According to r2SCAN, an O atom (bonded to 1 Ga and 2 Zn; 3.94 Å from the defect) at an O vacancy holding one H (charge -1; as H on metal; the missing O was bonded to 4 Zn; nearest metals Zn at 1.6 Å, Zn at 1.8 Å, Zn at 1.8 Å, Zn at 2.5 Å and Zn at 3.4 Å) in a-GaZnO (Ga:Zn = 1:5) (remark: not checked against measurements; a learned potential made the glass; metals trap two of the electrons, and in HSE06 such forms are almost never as stable as charge +1; without the cell's charged background, about 0.2 eV higher per unit of positive charge; with the core hole its sign may differ) has an initial-state O 1s binding-energy shift (relative to its element's mean in the defect-free film) of -0.07 eV and an initial-state O 1s binding-energy shift (relative to the same atom without the defect) of 0.00 eV.
According to r2SCAN, vacancy-assisted hafnium migration in W [No. 229] (on the W sublattice, in a pair with one W vacancy) (remark: this method missed its lab check on differences between solutes) has an activation energy of diffusion with equilibrium vacancies of 5.41 eV and an activation energy of diffusion at a fixed vacancy concentration of 1.80 eV.
According to r2SCAN, cubic BN (F-43m) with Be on 6.25% of the B sites (5.3×10²¹ cm⁻³) (periodic array of neutral dopants, at the undoped r2SCAN lattice, no spin-orbit coupling) (remark: not checked against measurements) has a band velocity relative to the undoped band's (corrected for the array's band folding, at the Fermi surface) of 0.93, a spectral weight kept by the unfolded band (at the Fermi surface) of 84 %, a share of the band on Be (at the Fermi surface) of 3.9 % and a share of the band on the replaced atom before doping (at the Fermi surface) of 1.1 %.
At the rev-vdW-DF2 level, CH3C(O)CC(CH3)O_ad on the RhAl(110) facet terminated by both Al and Rh and already bearing O adatoms at an areal density of 5.9 nm⁻² (1.01 nm² surface supercell) (remark: the surface itself rearranges) shows a net Bader charge on the adsorbate of -1.22 e, a work function change on adsorption of -1.07 eV and a highest harmonic wavenumber of the adsorbate of 3090 cm-1.